PBEsol, quasi-harmonic to first order run on Zr3Nb2Si3C [P63/mcm] finished: average linear thermal expansion coefficient at room temperature (PBEsol) = 6.3 ×10⁻⁶ K⁻¹, average α_L (PBEsol, 300–1000 K) = 7.0 ×10⁻⁶ K⁻¹, PBEsol Grüneisen parameter γ at room temperature = 1.50, PBEsol thermal pressure coefficient at room temperature = 3.40 MPa/K
PBEsol, quasi-harmonic to first order run on ZrGe [Cmcm] finished: average linear thermal expansion coefficient at room temperature (PBEsol) = 9.4 ×10⁻⁶ K⁻¹, average α_L (PBEsol, 300–1000 K) = 10.0 ×10⁻⁶ K⁻¹, PBEsol Grüneisen parameter γ at room temperature = 1.75, PBEsol thermal pressure coefficient at room temperature = 3.72 MPa/K
PBEsol, quasi-harmonic to first order run on BaAl2Si2 [Pnma] finished: average linear thermal expansion coefficient at room temperature (PBEsol) = 10.6 ×10⁻⁶ K⁻¹, average α_L (PBEsol, 300–1000 K) = 11.4 ×10⁻⁶ K⁻¹, PBEsol Grüneisen parameter γ at room temperature = 1.17, PBEsol thermal pressure coefficient at room temperature = 1.90 MPa/K
PBEsol, quasi-harmonic to first order run on MoPt [Pmma] finished: average linear thermal expansion coefficient at room temperature (PBEsol) = 6.7 ×10⁻⁶ K⁻¹, average α_L (PBEsol, 300–1000 K) = 7.0 ×10⁻⁶ K⁻¹, PBEsol Grüneisen parameter γ at room temperature = 2.24, PBEsol thermal pressure coefficient at room temperature = 6.00 MPa/K
PBEsol, quasi-harmonic to first order run on Pd5Ga3 [Cmmm] finished: average linear thermal expansion coefficient at room temperature (PBEsol) = 14.1 ×10⁻⁶ K⁻¹, average α_L (PBEsol, 300–1000 K) = 14.6 ×10⁻⁶ K⁻¹, PBEsol Grüneisen parameter γ at room temperature = 2.59, PBEsol thermal pressure coefficient at room temperature = 7.22 MPa/K
PBEsol, quasi-harmonic to first order run on Ho3MgC [Pm-3m] finished: average linear thermal expansion coefficient at room temperature (PBEsol) = 7.9 ×10⁻⁶ K⁻¹, average α_L (PBEsol, 300–1000 K) = 8.6 ×10⁻⁶ K⁻¹, PBEsol Grüneisen parameter γ at room temperature = 0.98
PBEsol, quasi-harmonic to first order run on Ta3B2 [P4/mbm] finished: average linear thermal expansion coefficient at room temperature (PBEsol) = 5.0 ×10⁻⁶ K⁻¹, average α_L (PBEsol, 300–1000 K) = 5.8 ×10⁻⁶ K⁻¹, PBEsol Grüneisen parameter γ at room temperature = 1.50
PBEsol, quasi-harmonic to first order run on TiTc2Al [Fm-3m] finished: average linear thermal expansion coefficient at room temperature (PBEsol) = 9.2 ×10⁻⁶ K⁻¹, average α_L (PBEsol, 300–1000 K) = 10.1 ×10⁻⁶ K⁻¹, PBEsol Grüneisen parameter γ at room temperature = 2.09
PBEsol, quasi-harmonic to first order run on Rb2Sr(TeO3)2 [R-3] finished: average linear thermal expansion coefficient at room temperature (PBEsol) = 26.6 ×10⁻⁶ K⁻¹, PBEsol Grüneisen parameter γ at room temperature = 1.50, PBEsol thermal pressure coefficient at room temperature = 2.59 MPa/K
PBEsol, quasi-harmonic to first order run on RuPd3Al4 [Im-3m] finished: average linear thermal expansion coefficient at room temperature (PBEsol) = 11.4 ×10⁻⁶ K⁻¹, average α_L (PBEsol, 300–1000 K) = 12.2 ×10⁻⁶ K⁻¹, PBEsol Grüneisen parameter γ at room temperature = 2.21, PBEsol thermal pressure coefficient at room temperature = 6.15 MPa/K
PBEsol, quasi-harmonic to first order run on NaCa3SbO6 [R-3c] finished: average linear thermal expansion coefficient at room temperature (PBEsol) = 12.0 ×10⁻⁶ K⁻¹, average α_L (PBEsol, 300–1000 K) = 13.5 ×10⁻⁶ K⁻¹, PBEsol Grüneisen parameter γ at room temperature = 1.26, PBEsol thermal pressure coefficient at room temperature = 3.29 MPa/K
PBEsol, quasi-harmonic to first order run on monoclinic AlNbO4 finished: average linear thermal expansion coefficient at room temperature (PBEsol) = 3.6 ×10⁻⁶ K⁻¹, average α_L (PBEsol, 300–1000 K) = 5.1 ×10⁻⁶ K⁻¹, PBEsol Grüneisen parameter γ at room temperature = 0.78
PBEsol, quasi-harmonic to first order run on PrOs2B2 [Fddd] finished: average linear thermal expansion coefficient at room temperature (PBEsol) = 4.4 ×10⁻⁶ K⁻¹, average α_L (PBEsol, 300–1000 K) = 5.3 ×10⁻⁶ K⁻¹, PBEsol Grüneisen parameter γ at room temperature = 1.17
PBEsol, quasi-harmonic to first order run on Zr2TaCN2 [I4/mmm] finished: average linear thermal expansion coefficient at room temperature (PBEsol) = 6.3 ×10⁻⁶ K⁻¹, average α_L (PBEsol, 300–1000 K) = 7.4 ×10⁻⁶ K⁻¹, PBEsol Grüneisen parameter γ at room temperature = 1.87
PBEsol, quasi-harmonic to first order run on TbPdP [P63/mmc] finished: average linear thermal expansion coefficient at room temperature (PBEsol) = 9.7 ×10⁻⁶ K⁻¹, average α_L (PBEsol, 300–1000 K) = 10.3 ×10⁻⁶ K⁻¹, PBEsol Grüneisen parameter γ at room temperature = 1.64, PBEsol thermal pressure coefficient at room temperature = 3.50 MPa/K
PBEsol, quasi-harmonic to first order run on Cu4HfS4 [P-43m] finished: average linear thermal expansion coefficient at room temperature (PBEsol) = 13.5 ×10⁻⁶ K⁻¹, average α_L (PBEsol, 300–1000 K) = 14.3 ×10⁻⁶ K⁻¹, PBEsol Grüneisen parameter γ at room temperature = 1.59, PBEsol thermal pressure coefficient at room temperature = 3.42 MPa/K
PBEsol, quasi-harmonic to first order run on DyPd2In [Fm-3m] finished: average linear thermal expansion coefficient at room temperature (PBEsol) = 15.6 ×10⁻⁶ K⁻¹, average α_L (PBEsol, 300–1000 K) = 15.9 ×10⁻⁶ K⁻¹, PBEsol Grüneisen parameter γ at room temperature = 2.53, PBEsol thermal pressure coefficient at room temperature = 5.58 MPa/K
PBEsol, quasi-harmonic to first order run on NbB2 [R-3m] finished: average linear thermal expansion coefficient at room temperature (PBEsol) = 4.8 ×10⁻⁶ K⁻¹, average α_L (PBEsol, 300–1000 K) = 6.4 ×10⁻⁶ K⁻¹, PBEsol Grüneisen parameter γ at room temperature = 1.43; vs measured: NbB2 (P6/mmm): linear thermal expansion coefficient 8.2 10⁻⁶/K
PBEsol, quasi-harmonic to first order run on YNiN [P42/mmc] finished: average linear thermal expansion coefficient at room temperature (PBEsol) = 7.4 ×10⁻⁶ K⁻¹, average α_L (PBEsol, 300–1000 K) = 8.4 ×10⁻⁶ K⁻¹, PBEsol Grüneisen parameter γ at room temperature = 1.31, PBEsol thermal pressure coefficient at room temperature = 3.34 MPa/K
PBEsol, quasi-harmonic to first order run on NbW3 [Fm-3m] finished: average linear thermal expansion coefficient at room temperature (PBEsol) = 4.6 ×10⁻⁶ K⁻¹, average α_L (PBEsol, 300–1000 K) = 4.8 ×10⁻⁶ K⁻¹, PBEsol Grüneisen parameter γ at room temperature = 1.60
PBEsol, quasi-harmonic to first order run on HgIn3Sb3Te [R3m] finished: average linear thermal expansion coefficient at room temperature (PBEsol) = 6.1 ×10⁻⁶ K⁻¹, average α_L (PBEsol, 300–1000 K) = 6.4 ×10⁻⁶ K⁻¹, PBEsol Grüneisen parameter γ at room temperature = 0.65, PBEsol thermal pressure coefficient at room temperature = 0.76 MPa/K
PBEsol, quasi-harmonic to first order run on WPdP8 [P-31c] finished: average linear thermal expansion coefficient at room temperature (PBEsol) = 6.6 ×10⁻⁶ K⁻¹, average α_L (PBEsol, 300–1000 K) = 7.4 ×10⁻⁶ K⁻¹, PBEsol Grüneisen parameter γ at room temperature = 1.34, PBEsol thermal pressure coefficient at room temperature = 3.12 MPa/K
PBEsol, quasi-harmonic to first order run on Nb4WSnC4 [P-6m2] finished: average linear thermal expansion coefficient at room temperature (PBEsol) = 5.4 ×10⁻⁶ K⁻¹, average α_L (PBEsol, 300–1000 K) = 6.3 ×10⁻⁶ K⁻¹, PBEsol Grüneisen parameter γ at room temperature = 1.56
PBEsol, quasi-harmonic to first order run on Sc2CSb [P63/mmc] finished: average linear thermal expansion coefficient at room temperature (PBEsol) = 13.5 ×10⁻⁶ K⁻¹, average α_L (PBEsol, 300–1000 K) = 14.5 ×10⁻⁶ K⁻¹, PBEsol Grüneisen parameter γ at room temperature = 2.06, PBEsol thermal pressure coefficient at room temperature = 4.20 MPa/K